{"formula": "SnSi5", "sg": "I-4m2", "case": "uniaxial [110] strain of +3.6%, laterally clamped", "xc": "r2SCANh", "theoretical band-gap energy [eV]": 0.83}
{"formula": "ordered Si0.5Sn0.5", "sg": "Pmma", "case": "under 4 GPa pressure", "xc": "hybrid DFT (HSE06)", "theoretical band-gap energy [eV]": 0.27}
{"formula": "ordered Al0.5In0.5GaNAs", "sg": "Pm", "case": "biaxially strained by +4.5% in the (001) plane", "xc": "hybrid DFT (HSE06)", "theoretical band-gap energy [eV]": 0.52}
{"formula": "RbCd4P2Sb", "sg": "R-3m", "case": "on the lattice of RbCd4P2As", "xc": "DFT-PBEsol", "theoretical band-gap energy [eV]": 0.00}
{"formula": "La6MnZnN2", "sg": "I4/mmm", "case": "(110)-plane biaxial strain: +2.4%, cell clamped out of plane", "xc": "hybrid DFT (HSE06)", "theoretical band-gap energy [eV]": 0.00}
{"formula": "Au6Cu", "sg": "P4/mmm", "xc": "HISS+SOC", "theoretical band-gap energy [eV]": 0.00}
{"formula": "InPdCu2Sn8", "sg": "I4/mmm", "xc": "HSE12s", "theoretical band-gap energy [eV]": 0.00}
{"formula": "Hf2Al", "sg": "I4/mcm", "xc": "OFR2", "theoretical band-gap energy [eV]": 0.00}
{"formula": "LiAgSc2S4", "sg": "I-4", "xc": "DD-r2SCANH", "theoretical band-gap energy [eV]": 3.57}
{"formula": "ordered RbInSi0.5Ge1.5O6", "sg": "P1", "xc": "HISS+SOC", "theoretical band-gap energy [eV]": 5.52}
{"formula": "RbP3", "sg": "I4/mcm", "xc": "r2SCAN+D3(BJ)-ATM", "theoretical band-gap energy [eV]": 1.51}
{"formula": "AgCuSc2S4", "sg": "I-42m", "xc": "B1WC", "theoretical band-gap energy [eV]": 2.52}
{"formula": "AlInGa4P4Sb2", "sg": "P1", "xc": "optB86b-vdW", "theoretical band-gap energy [eV]": 0.68}
{"formula": "MgHg2Zn3S6", "sg": "P3m1", "case": "at 0.5 GPa", "xc": "DD-RSH-CAM", "theoretical band-gap energy [eV]": 2.36}
{"formula": "TiGe3O8", "sg": "C2/m", "xc": "r2SCANh", "theoretical band-gap energy [eV]": 3.23}
{"formula": "CsCd2GaSe4", "sg": "I-42m", "xc": "hybrid DFT (HSE06)", "remark": "doubtful: a reported test of magnetic order or of stability may not show what is said of it", "theoretical band-gap energy [eV]": 1.08}
{"formula": "BaMg2O3", "sg": "Immm", "xc": "DD-r2SCANH", "theoretical band-gap energy [eV]": 5.88}
{"formula": "ordered Ga0.5Al0.5N", "sg": "R3m", "case": "under 6 GPa pressure", "xc": "DD-r2SCANH", "theoretical band-gap energy [eV]": 4.87}
{"formula": "Sc3PdGa3Ge2", "sg": "P-62m", "xc": "DFT-PBEsol", "theoretical band-gap energy [eV]": 0.00}
{"formula": "Sr2MgTeO6", "sg": "C2/m", "xc": "rSCAN", "theoretical band-gap energy [eV]": 3.59}
{"formula": "Sc3Pd2Au", "sg": "P4/mmm", "case": "at the lattice parameters of Sc3Pd2Cu", "xc": "HSE03", "theoretical band-gap energy [eV]": 0.00}
{"formula": "HfTeSe", "sg": "C2/m", "xc": "MS2", "theoretical band-gap energy [eV]": 0.00}
{"formula": "Ta4Nb3", "sg": "P6/mmm", "case": "biaxially strained by -3.6% in the (0001) plane", "xc": "hybrid DFT (HSE06)", "theoretical band-gap energy [eV]": 0.00}
{"formula": "CaPdLiZn", "sg": "R3m", "xc": "SOGGA", "theoretical band-gap energy [eV]": 0.00}